Calculated properties

Compound	Symmetry	Case	Functional	Remark	Isotropic ²⁹Si hyperfine coupling a [MHz]	Axial ²⁹Si hyperfine coupling b (A∥ = a + 2b) [MHz]
4H-SiC	-	complex formed by a vacant Si site and the F interstitial, 4H polytype, charge -1, spin 1, on the hexagonal site of Si, about Cs symmetry, nucleus: Si with 4 C at 1.82 to 1.90 Å, 1.82 Å from the atom with the most spin	PBEsol on HSE06 geometries	the isotropic part lacks core polarization	9.11	0.15
c-Si	-	complex formed by a substitutional Au dopant and the C interstitial, charge -2, spin 1/2, about Cs symmetry, nucleus: Si with 4 Si at 2.34 to 2.36 Å, 3.23 Å from the atom with the most spin, mean of 2 alike	DD-PBE0 on HSE06 geometries	another electronic state than HSE06's; the isotropic part lacks core polarization	-5.25	-0.97
alpha-quartz SiO2	P3221	Ge on Si's site, charge -1, spin 1/2, about C1 symmetry, nucleus: Si with 4 O at 1.58 to 1.63 Å, 3.22 Å from the atom with the most spin	HSE06	a lower, rearranged state exists; the isotropic part lacks core polarization	-26.4	-1.24
zinc-blende SiGe	F-43m	vacancy of Si next to interstitial H, an ordered alloy, charge 0, spin 1/2, about Cs symmetry, nucleus: Si with 4 Ge at 2.40 to 2.41 Å, 6.08 Å from the atom with the most spin, mean of 2 alike	r2SCAN on HSE06 geometries	the isotropic part lacks core polarization	-14.4	-2.50
β-Si3N4	-	Si-site As, charge -2, spin 1/2, about C1 symmetry, nucleus: Si with 4 N at 1.70 to 1.76 Å, 2.91 Å from the atom with the most spin	DD-PBE0 on HSE06 geometries	this charge is never the stable one; the isotropic part lacks core polarization	-18.0	-1.19
HfSiO4	I41/amd	vacancy of O, charge -3, spin 1/2, about Cs symmetry, nucleus: Si with 3 O at 1.77 to 1.78 Å and 1 Hf at 2.53 Å, 2.53 Å from the atom with the most spin	HSE06	the state is in doubt; the isotropic part lacks core polarization	41.0	-16.8